- tetragonal Hf-Zr-Rh compound HfZrRh (I4mm, No. 107): DFT (r2SCAN) permittivity at 633 nm (ε1) 4.2, permittivity at 633 nm (ε2) 28